PBEsol ΔSCF on r2SCAN+rVV10 geometries predicts that a surface Pd atom (bonded to H and 9 Pd; level with the adsorbate-free surface's top heavy atom; one of 3 alike) beside reacted SiHMe3 (split into C3H9Si (on Pd) and H (on Pd)) on clean Pd(111) (θ = 0.95 nm⁻²) (remark: its lab check passed, but had no case like this; other products may be lower) has a binding energy of the Pd 3d5/2 photoemission line (zero at the Fermi level, calibrated using one measured line) of 335.03 eV and a XPS chemical shift of Pd 3d5/2 from the substrate component of -0.06 eV.